Calculated properties

At the GGA-PBEsol level, B4 zinc oxide (+1.2% biaxial strain in the (0001) plane) shows a lattice strain Δd/d_0 of the (0001) planes of -1.260 %.
According to PBE+D3(BJ), AlGaO₃ (R3m) (+0.5% biaxial strain in the (0001) plane) has a lattice strain Δd/d_0 of the (0001) planes of -1.263 %.
At the GGA-PBEsol level, lithium nitrate (R3̄c) (+2.4% biaxial strain in the (0001) plane) shows a lattice strain Δd/d_0 of the (0001) planes of -1.077 %.
According to GGA-PBEsol, rhombohedral aluminum carbide (-0.5% biaxial strain in the (0001) plane) has a lattice strain Δd/d_0 of the (0001) planes of 0.148 %.
At the GGA-PBEsol level, ordered Mg₀.₅Zn₀.₅O (P3m1) (-0.75% biaxial strain in the (0001) plane) shows a lattice strain Δd/d_0 of the (0001) planes of 0.855 %.
According to GGA-PBEsol, ScAlN2 (P3m1) (-3% biaxial strain in the (0001) plane) has a lattice strain Δd/d_0 of the (0001) planes of 3.827 %.
According to GGA-PBEsol, zinc silicon nitride (P3m1) (+1% biaxial strain in the (0001) plane) has a lattice strain Δd/d_0 of the (0001) planes of -0.457 %.
At the GGA-PBEsol level, wurtzite zinc sulfide (P6₃mc) (-3% biaxial strain in the (0001) plane) shows a lattice strain Δd/d_0 of the (0001) planes of 2.010 %.
According to r²SCAN, wurtzite Si₀.₅Ge₀.₅ (P6₃mc) (-2.4% biaxial strain in the (0001) plane) has a lattice strain Δd/d_0 of the (0001) planes of 0.690 %.
According to GGA-PBEsol, wurtzite aluminum nitride (P6₃mc) (+2% biaxial strain in the (0001) plane) has a lattice strain Δd/d_0 of the (0001) planes of -1.266 %.
At the GGA-PBEsol level, lutetium (P6₃/mmc) (+2% biaxial strain in the (0001) plane) shows a lattice strain Δd/d_0 of the (0001) planes of -0.917 %.
According to GGA-PBEsol, AlTi₂C MAX phase (+2% biaxial strain in the (0001) plane) has a lattice strain Δd/d_0 of the (0001) planes of -0.884 %.
At the r²SCAN level, alpha-germanium telluride (+2.4% biaxial strain in the (0001) plane) shows a lattice strain Δd/d_0 of the (0001) planes of -2.344 %.